Simulation summary

According to r²SCAN+D3(BJ), Mo₂SSe₂Te [No. 8] has a mean electron effective mass of 0.62 electron masses. According to r²SCAN+SOC, Ag₃CaSr₂ [No. 164] (remark: doubtful: it includes the strain energy of another functional's geometry) has a formation energy of -0.24 eV per atom. According to r²SCAN+rVV10, Cl substituting for C in rhombohedral graphite (C) [R-3m] (3.12% Cl) (remark: doubtful: the cell's symmetry or starting geometry may have kept it from a lower structure) has a lattice constant a of 2.473 Å, a lattice constant c of 10.22 Å, a mean distance from the doped site to its 3 nearest neighbours of 1.780 Å and a change in volume per atom of 3.111 %. According to r2SCAN meta-GGA, a neutral Rh-on-Ga antisite (next to 3 Pd, 2 Rh and 6 Ti) in Ti2RhPdGa2 [P-6m2] (36-atom cell) has a density of states within about 0.4 eV of the Fermi level of 0.591 states/eV per atom. According to SG4, a neutral H interstitial in La2ZnGa2 [C2/m] (30-atom cell) has a density of states within about 0.4 eV of the Fermi level of 0.687 states/eV per atom. According to MACE-MPA-0 (machine-learned potential), the O_C defect in Al₂Ta₃C [No. 213] (1 in every 4 substituted) has a substitution energy of -1.27 eV. At the r2SCAN meta-GGA level, the neutral V_Sc defect in Sc₂C [No. 166] (supercell of 36 atoms, under scandium-rich conditions) shows a formation energy of 4.15 eV. According to r2SCAN meta-GGA, Ta₂CuO₆ [No. 71] has a largest spin moment on one atom of 0.677 μB. At the HSE06 hybrid DFT level, the (101) surface of Sn₂Pd₄La [No. 140] (5.8 Å thick film) (remark: doubtful: it includes the strain energy of another functional's geometry) shows a surface energy of 1.11 J/m². According to HSE06 hybrid DFT, Au substituting for Ru in hcp Ru [P63/mmc] (1 in 36) has a density of states within about 0.4 eV of the Fermi level of 0.599 states/eV per atom. According to DFT (PBEsol), the (100) surface of Ca2AsH [P4/nmm] (8.7 Å film) has an electron affinity of 1.73 eV. According to r2SCAN meta-GGA, the Sc_Ge defect (7-fold site) in Pt₃Ge₂ [No. 63] (1 in every 12 substituted) has a lattice constant a of 3.480 Å, a lattice constant b of 12.16 Å, a lattice constant c of 7.714 Å, a mean distance from the doped site to its 7 nearest neighbours of 2.683 Å and a change in volume per atom of 0.727 %.